Calculated properties

Within r2SCAN+U, Ruddlesden-Popper Sr4Fe3O10 is found to have a volume of 12.1 A^3/atom.
Within r2SCAN+rVV10, Hg8Zn3CoSe12 in P1 is found to have a formation enthalpy of -0.38 eV per atom.
Zr5N6 in C2/m was studied in RPBE, where its hydrogen adsorption energy calculated with the RPBE functional equals -0.21 eV, its *OH adsorption energy ΔE from RPBE equals -0.986 eV and its RPBE adsorption energy of H relative to that of OH equals 0.77 eV.
the Ti3Ir2In3 (20-21) surface in P-62m was studied in r2SCAN, where its specific surface energy equals 1.66 J m-2.
Ta3Rh in Pm-3n was studied in PBEsol, where its density ρ equals 16.07 g/cm3, its formation energy ΔEcp relative to the most competing phases equals -41 meV per atom and its density of states at the Fermi energy equals 0.44 per eV per atom.
Pd3In2As in Cmcm was studied in r2SCAN, where its volume equals 18.8 A^3/atom.
Within HSE06, ScI3 in P6_3/mmc is found to have a calculated minimum vertical gap between the valence and conduction bands of 2.32 eV and a calculated Eg^SOC of 2.21 eV.
Within r2SCAN, Sc2Cu3Si in P6_3/mmc is found to have an elongation of the equilibrium crystal shape of 1.01, a Wulff shape flatness of 1, a Wulff area fraction of the main facet family of 29 %, an area-averaged γ of the equilibrium crystal shape (ECS) of 1.65 J m-2, an E_form (5 nm NP) of -0.276 eV per atom and a Wulff shape sphericity Ψ of 0.97.
Within r2SCAN+U, the Cu2NiTeO6 (111) surface in Ibca is found to have a specific surface energy of 1.14 J m-2.
Sc5SbTe4 in R-3m was studied in r2SCAN, where its specific surface energy of the easiest face in its most favourable termination equals 0.49 J m-2 and its work function ϕ of the energetically favoured termination of the easiest-to-form crystal face equals 3.89 eV.
Within a search for hops corrected in HSE06 (with a learned potential, which alone relaxed some or all structures), Y2Ge2O7 in P21/c (remark: here with no correction for the supercell's size) is found to have an Em (Cu_i, lowest-barrier path, HSE06) of 0.804 eV.
Within r2SCAN, MgRuO4 in P21/c is found to have a formation enthalpy of -1.58 eV per atom.
CuIn2PSe2 in I-4m2 was studied in r2SCAN, where its high-frequency dielectric constant ε∞ (r2SCAN) equals 11.96.
Rb4Au6Se3S2 in P31m was studied in r2SCAN+rVV10, where its magnetization M equals 0.00 μ_B/atom.
Within DD-RSH-CAM with spin-orbit coupling, HgCd3Se4 in P-43m is found to have a calculated energy gap of 1.28 eV.
VO in Pmmn was studied in r2SCAN, where its magnetization M equals 0.00 μ_B/atom.